Simulation summary

O12V2Y5 in P-1, No. 2
functional: r²SCAN+U
mass per unit volume: 5.07 g cm⁻³
decomposition energy (negative if stable): 10 meV/atom

In2Sn5V3 in Pmc21, No. 26
functional: r2SCAN meta-GGA
mass per unit volume: 7.29 g cm⁻³
decomposition energy (negative if stable): 28 meV/atom
cohesive energy (E_coh): 3.57 eV atom⁻¹
density of states at the Fermi level: 0.30 per eV per atom

SeSiTe in P21/c, No. 14
functional: r²SCAN+rVV10
mass per unit volume: 4.23 g cm⁻³
decomposition energy (negative if stable): 16 meV/atom
cohesive energy (E_coh): 3.62 eV atom⁻¹

ringwoodite (Mg2O4Si)
functional: r²SCAN+rVV10
mass per unit volume: 3.59 g cm⁻³
decomposition energy (negative if stable): 45 meV/atom
cohesive energy (E_coh): 5.92 eV atom⁻¹
observed: density = 3.563 g/cm³ (ringwoodite, anhydrous)

LaN3Sc2 in Pm, No. 6
functional: r2SCAN meta-GGA
mass per unit volume: 4.94 g cm⁻³
decomposition energy (negative if stable): 78 meV/atom
cohesive energy (E_coh): 6.28 eV atom⁻¹

CaMg3Nb5 in Cm, No. 8
functional: r2SCAN meta-GGA
mass per unit volume: 4.90 g cm⁻³
decomposition energy (negative if stable): 56 meV/atom
cohesive energy (E_coh): 4.36 eV atom⁻¹
density of states at the Fermi level: 0.95 per eV per atom

paramelaconite (Cu4O3)
functional: r2SCAN meta-GGA
mass per unit volume: 6.06 g cm⁻³
decomposition energy (negative if stable): 13 meV/atom
cohesive energy (E_coh): 4.09 eV atom⁻¹
observed: density = 6.04 g/cm³ (paramelaconite, tetragonal)

TiTa2Cr6 in I41/amd
functional: r2SCAN meta-GGA
mass per unit volume: 9.86 g cm⁻³
decomposition energy (negative if stable): 52 meV/atom
cohesive energy (E_coh): 4.56 eV atom⁻¹
density of states at the Fermi level: 0.61 per eV per atom

IrMn3 in I4/mmm, No. 139
functional: r2SCAN meta-GGA
mass per unit volume: 10.63 g cm⁻³
decomposition energy (negative if stable): 17 meV/atom
cohesive energy (E_coh): 4.55 eV atom⁻¹
density of states at the Fermi level: 0.57 per eV per atom
observed: IrMn3 (L12 (AuCu3 type), Pm-3m): density = 11070 kg/m³

Y2PtBiSb in P-6m2
functional: r²SCAN+D4
mass per unit volume: 8.75 g cm⁻³
decomposition energy (negative if stable): 131 meV/atom
density of states at the Fermi level: 0.06 per eV per atom

H2MgMn2Na2P2 in I4/mmm, No. 139
functional: r2SCAN meta-GGA
mass per unit volume: 3.04 g cm⁻³
decomposition energy (negative if stable): -1 meV/atom
cohesive energy (E_coh): 2.99 eV atom⁻¹

O5Ru2Zn in P63/mmc, No. 194
functional: r2SCAN meta-GGA
mass per unit volume: 6.08 g cm⁻³
decomposition energy (negative if stable): 283 meV/atom
cohesive energy (E_coh): 4.55 eV atom⁻¹
density of states at the Fermi level: 0.55 per eV per atom

AlInN4Zn3 in I-4m2, No. 119
functional: r2SCAN meta-GGA
mass per unit volume: 5.22 g cm⁻³
decomposition energy (negative if stable): 177 meV/atom
cohesive energy (E_coh): 3.51 eV atom⁻¹

Al3Se6Y in C2/c, No. 15
functional: r²SCAN+rVV10
mass per unit volume: 4.26 g cm⁻³
decomposition energy (negative if stable): 33 meV/atom
cohesive energy (E_coh): 4.44 eV atom⁻¹

Bi2S3Sb2 in R-3m, No. 166
functional: r²SCAN+rVV10
mass per unit volume: 6.48 g cm⁻³
decomposition energy (negative if stable): 36 meV/atom
cohesive energy (E_coh): 3.13 eV atom⁻¹
density of states at the Fermi level: 0.03 per eV per atom

AlCaO6ScSi in P21/c, No. 14
functional: r2SCAN meta-GGA
mass per unit volume: 3.35 g cm⁻³
decomposition energy (negative if stable): 11 meV/atom
cohesive energy (E_coh): 6.59 eV atom⁻¹

NbRuS4 in C2/m, No. 12
functional: r²SCAN+rVV10
mass per unit volume: 4.68 g cm⁻³
decomposition energy (negative if stable): 114 meV/atom
cohesive energy (E_coh): 5.16 eV atom⁻¹
density of states at the Fermi level: 0.17 per eV per atom

Sn3SbAs in P3m1
functional: r²SCAN+rVV10
mass per unit volume: 6.72 g cm⁻³
cohesive energy (E_coh): 3.23 eV atom⁻¹
density of states at the Fermi level: 0.423 per eV per atom

Ca2PY in Immm, No. 71
functional: r2SCAN meta-GGA
mass per unit volume: 2.45 g cm⁻³
decomposition energy (negative if stable): 213 meV/atom
cohesive energy (E_coh): 3.64 eV atom⁻¹
density of states at the Fermi level: 0.42 per eV per atom

Cr6Co3NiSi2C2 in Pmm2
functional: r2SCAN meta-GGA
mass per unit volume: 6.67 g cm⁻³
decomposition energy (negative if stable): 179 meV/atom
cohesive energy (E_coh): 4.61 eV atom⁻¹
density of states at the Fermi level: 0.52 per eV per atom

Y2RuO5 in C2/m
functional: r²SCAN+rVV10
mass per unit volume: 5.74 g cm⁻³
decomposition energy (negative if stable): 29 meV/atom
cohesive energy (E_coh): 6.62 eV atom⁻¹

Cu4Si3 in Amm2, No. 38
functional: r2SCAN meta-GGA
mass per unit volume: 5.80 g cm⁻³
decomposition energy (negative if stable): 59 meV/atom
cohesive energy (E_coh): 4.22 eV atom⁻¹
density of states at the Fermi level: 0.19 per eV per atom

Br2Fe2S in Cmcm, No. 63
functional: r²SCAN+rVV10
mass per unit volume: 4.09 g cm⁻³
decomposition energy (negative if stable): 19 meV/atom
cohesive energy (E_coh): 3.79 eV atom⁻¹

CN2OS2 in C2/c, No. 15
functional: r²SCAN+rVV10
mass per unit volume: 2.14 g cm⁻³
decomposition energy (negative if stable): 367 meV/atom
cohesive energy (E_coh): 4.36 eV atom⁻¹